DFT results

When the (111) surface of Cd30SnSe21S11 (Cm) is calculated with r²SCAN (remark: may be polar), the specific surface energy is 0.4 J m-2. When orthorhombic scandium oxide (Pna2_1) is calculated with HSE06, the calculated minimum vertical gap between the valence and conduction bands is 6.06 eV, the ρ_calc is 3.73 g cm⁻³ and the formation energy ΔEcp relative to the most competing phases is 94 meV atom⁻¹. Measurements on Sc2O3 (Ia-3) find a band gap of 5.9 eV (single crystal). Measurements on Sc2O3 (cubic, Ia-3) find a density of 3.864 g/cm³ (298 K). We ran r2SCAN+U on tetragonal CuMg12Ni4O18Sc (P4/nmm) and found that its modulus of rigidity (G) is 111 GPa and its tensile modulus is 275 GPa. When the (3 0 2) orthorhombic BaS4Y2 surface (Pnma) is calculated with r2SCAN+rVV10, the specific surface energy is 0.9 J m-2. When rhombohedral AuGaO2 (R-3m) is calculated with r²SCAN, the enthalpy of formation is -1.3 eV/atom. We ran r2SCAN+rVV10 on monoclinic K4O5S (P2_1/m) and found that its modulus of rigidity (G) is 12 GPa and its tensile modulus is 31 GPa. We ran r²SCAN on the (0001) trigonal Pt8Zn surface (P-3m1) and found that its work function is 5.6 eV. When the (1 1 1) tetragonal Pt5SiTi surface (P4/mmm) is calculated with LDA, the specific surface energy is 2.3 J m-2. We ran r2SCAN+rVV10 on the (1 1 0) chalcopyrite-ordered As2GaIn surface and found that its specific surface energy is 0.8 J m-2. We ran PBEsol on the (11-22) hexagonal Co3GaZr2 surface (P6_3/mmc) (ISPIN = 1) and found that its specific surface energy is 2.3 J m-2. We ran r2SCAN+U on Mg3Cr2O8 (Cmce) and found that its modulus of rigidity (G) is 67 GPa and its tensile modulus is 170 GPa. When tetragonal GaMn3 (I4/mmm) is calculated with r²SCAN, the atomic volume is 14 Å³/atom. When rhombohedral CsDySe2 (R-3m) is calculated with PBEsol, the energy to promote an f electron to empty band states (Hubbard-I limit) is 5.3 eV. When Mg3Ga6As8 (P-42m) is calculated with r²SCAN, the net magnetic moment μ is 0.0 μB per atom. When HfAl4C4 (P-3m1) is calculated with r²SCAN, the ρ_calc is 5.29 g cm⁻³, the formation energy ΔEcp relative to the most competing phases is 10 meV atom⁻¹, the atomization energy per atom is 6.10 eV/atom and the N(EF) is 0.10 per eV per atom. When tetragonal Ba4O5Sr (I4/m) is calculated with PBE0, the ε∞ is 3.61, the frequency of the lowest-lying optic mode at the zone centre is 67 cm-1 and the highest Γ-point phonon frequency including LO–TO splitting is 427 cm-1. We ran r²SCAN on hexagonal As6Nb5 (P6_3/mmc) and found that its atomic volume is 18 Å³/atom. When the (2 1 -1) monoclinic Hf2O6Ti surface (P2_1/c) is calculated with r²SCAN, the specific surface energy is 1.2 J m-2. We ran r²SCAN on Ba2YInO3 (P4/nmm) and found that its net magnetic moment μ is 0.0 μB per atom. When calcite calcium carbonate (R-3c) is calculated with HSE06, the calculated minimum vertical gap between the valence and conduction bands is 7.36 eV, the ρ_calc is 2.68 g cm⁻³ and the formation energy ΔEcp relative to the most competing phases is -248 meV atom⁻¹. Measurements on it find a density of 2.7 g/cm³ (298 K). When the (01-12) α-gallium fluoride surface is calculated with r2SCAN+rVV10, the specific surface energy is 1.0 J m-2. We ran r2SCAN+rVV10 on cubic In2LiPt (Fm-3m) and found that its atomic volume is 17 Å³/atom. We ran r²SCAN on rhombohedral Hf2LuN2 (R-3m) and found that its modulus of rigidity (G) is 135 GPa and its tensile modulus is 328 GPa. We ran r2SCAN+rVV10 on the (1 0 0) magnesium aluminate spinel surface and found that its specific surface energy is 1.8 J m-2. In the lab, MgAl2O4 (spinel, Fd-3m) shows a mean surface energy of 1.8 J/m² (surface enthalpy, derived indirectly, oxide melt solution calorimetry). We ran r2SCAN+rVV10 on trigonal Hf2S3Se (P-3m1) and found that its enthalpy of formation is -1.7 eV/atom. When hexagonal MoSeTe (P6_3mc) is calculated with r2SCAN+rVV10, the net magnetic moment μ is 0.0 μB per atom. When the (1 2 0) tetragonal H4Li4Rh surface (I4/m) is calculated with r²SCAN, the work function is 1.4 eV. When rhombohedral AlO2Pt (R-3m) is calculated with LDA, the ρ_calc is 10.50 g cm⁻³, the formation energy ΔEcp relative to the most competing phases is 17 meV atom⁻¹ and the N(EF) is 0.14 per eV per atom. When the (01-11) trigonal Cd2Hg surface (P-3m1) is calculated with r2SCAN+rVV10, the work function is 4.1 eV. When orthorhombic As2Ga4PSb (Pmn2_1) is calculated with r2SCAN+rVV10, the modulus of rigidity (G) is 46 GPa and the tensile modulus is 113 GPa. When the (211) surface of HfZn (Pm-3m) is calculated with r²SCAN, the specific surface energy is 2.0 J m-2. When hexagonal AcInO3 (P6_3cm) is calculated with r²SCAN, the calculated energy gap is 2.5 eV.